## a-InGaZnO (In:Ga:Zn = 3:1:2), 11 O atoms (those within 4 Å of the defect) at interstitial H (charge -1; as H on metal; nearest metals In at 1.7 Å, Ga at 2.9 Å, In at 3.0 Å, In at 3.4 Å and In at 3.4 Å)
r²SCAN results
remark: not checked against measurements; a learned potential made the glass; usually not the lowest form at this charge; without the cell's charged background, about 0.2 eV higher per unit of positive charge
initial-state ⟨E_B(defect) − E_B(no defect)⟩ for the O 1s level of the same atoms: -0.03 eV

## m-HfO2(-111) fluorinated to 18.3 F per nm², reaction Hf(C2H5)* + F* + Zn(C2H5)2(g) → Hf(C2H5)2* + ZnF(C2H5)(g) at a top Hf atom (originally bonded to already come out onto the surface, 6.3 Å from its site, and has 6 F), after surface restructuring, in a cell of 1.31 nm²
RPBE//r2SCAN+rVV10 results
remark: not checked against measurements; the surface has many rebuilt forms, and lower ones may exist; the surface is metastable, as it has a lower form
ΔE of ligand uptake: 1.45 eV

## InGaZnO4 (amorphous, low density, 5.24 g/cm³), O atom (bonded to 2 In and 1 Zn; 3.39 Å from the defect) at interstitial H (charge +1; as a hydroxyl; nearest metals Zn at 2.6 Å, Zn at 2.6 Å, In at 2.8 Å, In at 2.9 Å and Ga at 3.2 Å)
r²SCAN results
remark: not checked against measurements; a learned potential made the glass; without the cell's charged background, about 0.2 eV higher per unit of positive charge; with the core hole its sign may differ
O 1s binding energy shift in the initial-state approximation, relative to the O mean in the pristine film: -0.73 eV
initial-state ΔBE(O 1s) vs. the same atom without the defect: 0.06 eV

## amorphous gallium zinc oxide with an atomic Ga:Zn ratio of 2:1, Ga atom (bonded to 4 O; 2.89 Å from the defect) at interstitial H (charge -1; as H on metal; nearest metals Ga at 1.6 Å, Zn at 1.8 Å, Ga at 2.9 Å, Ga at 3.2 Å and Zn at 3.2 Å)
HSE06 on r2SCAN geometries results
remark: such values missed their lab check; a learned potential made the glass; usually not the lowest form at this charge; includes a lasting rearrangement of the glass
⁷¹Ga quadrupolar coupling constant C_Q: -28.2 MHz

## antipolar orthorhombic ZrO2 (Pbca) with 12.5 cat.% Al, 6.25 cat.% Ge and charge-compensating oxygen vacancies (3.12% of O sites), fully relaxed, single Zr26Al4Ge2O62 SQS
r²SCAN results
remark: not checked against measurements
shortest axis of the pseudocubic unit cell: 5.004 angstrom
second-longest pseudocubic lattice parameter: 5.079 angstrom
longest pseudocubic lattice parameter: 5.219 angstrom

## Si0.5Ge0.5(100)-(2×1), initially with one Cl on each dimer atom, in which 0.8 Cl per nm² have been swapped for F, reaction Cl(surface) + 1/2 F2(g) → F(surface) + 1/2 Cl2(g), 1.23 nm² supercell
HSE06//r2SCAN+rVV10 results
remark: r2SCAN+rVV10 missed its lab check on metals; one random arrangement of the alloy
mean differential reaction energy over the range from zero to this coverage: -2.13 eV

## amorphous SiO2 with 4.1 OH/nm², band of the Hf-Cl stretch of Cl bonded to Hf (mixed with the torsion of OH bonded to Si; one mode per cell) at the reacting site before the step O-H* + O-HfCl3* → (O)2HfCl2* + HCl (earlier: HfCl4 binds at O-H and loses Cl as HCl), 1.5 nm² surface cell
rev-vdW-DF2 results
remark: one small patch, and a learned potential made the glass
average length of the stretching bonds: 2.312 angstrom

## solid Zn(tBu)2, molecular crystal, space group Pnma, 4 formula units per primitive cell
rev-vdW-DF2 results
remark: this method missed its lab check on differences between like compounds
zero-point energy change on sublimation: -1.9 kJ/mol

## single gas-phase pair of neutral Cr and In atoms, b = 0 trajectory on the lowest electronic state found, as a function of relative translational energy
scalar-relativistic CCSD(T) results
remark: not checked against measurements
apsis of the collision at 1 eV: 2.100 angstrom
apsis of the collision at 3 eV: 1.944 angstrom
apsis of the collision at 10 eV: 1.676 angstrom
apsis of the collision at 30 eV: 1.409 angstrom
apsis of the collision at 300 eV: 0.838 angstrom
apsis of the collision at 1000 eV: 0.608 angstrom

## clean (110) surface of molybdenum, reaction phenol → OPh* + H* (by O-H scission), surface cell area 1.12 nm²
r2SCAN+rVV10 results
Bader charge of the reacting O atom at the transition state: -1.12 e
Bader charge of the reacting H atom at the transition state: 0.15 e

## Zn on Ti's site in amorphous Ti42C17N41, mean over sites
RPBE on r2SCAN geometries results
remark: not checked against measurements; a learned potential made the glass; some hops differ from the host atom's; sites were chosen for an easy hop of the host's atom
solute–vacancy binding energy for an adjacent Ti vacancy (positive = attraction): 0.34 eV

## the reaction Pt(CH3)2(cod)(g) + 2 SiH3Cl(g) → PtSi(s) + SiCl2(g) + 4 C2H2(g) + 5 H2(g) + 2 CH3(g), cod: 1,5-cyclooctadiene
optB88-vdW//rev-vdW-DF2 results
remark: this method missed its lab check, putting depositions too far uphill
ΔE_elec of reaction: 12.64 eV
Gibbs reaction energy at 200 °C, all gases at 1 bar each: 5.02 eV
Gibbs reaction energy at 300 °C, all gases at 1 bar each: 3.68 eV
Gibbs reaction energy at 400 °C, all gases at 1 bar each: 2.33 eV

## the gas-phase dissociative electron attachment e⁻ + MoO2(Me-amd)2 → MoO(Me-amd)2 + O⁻, Me-amd: N,N'-dimethylacetamidinato
B2GP-PLYP-D3(BJ)//ωB97X-D3(BJ) results
remark: not checked against measurements
thermochemical threshold E_th(0 K): 4.03 eV

## gas-phase dissociative ionization e⁻ + Fe(allyl)2 → Fe(allyl) + allyl⁺ + 2 e⁻
r2SCAN-D4//ωB97X-D3(BJ) results
remark: not checked against measurements; a ground state's spin is unsure
thermochemical threshold E_th(0 K): 11.73 eV

## V_O with added F near the a-Al2O3/a-In3GaZn2O8 interface, 6.7 Å into the a-In3GaZn2O8 from interface 2
HSE06 results
remark: one site in one model; shallow levels aren't counted
stable charge state q for any E_F in the a-In3GaZn2O8 gap: 1 e

## gaseous GaF2Cl, name: chlorodifluorogallium
binary-encounter-Bethe (BEB) theory on Hartree-Fock orbitals with an ωB97M-V threshold results
remark: not checked against measurements
σ_ion (total, electron impact, 15 eV): 0.261 Å²
σ_ion (total, electron impact, 20 eV): 1.42 Å²
σ_ion (total, electron impact, 30 eV): 3.63 Å²
σ_ion (total, electron impact, 50 eV): 5.87 Å²
σ_ion (total, electron impact, 70 eV): 6.70 Å²
σ_ion (total, electron impact, 100 eV): 6.98 Å²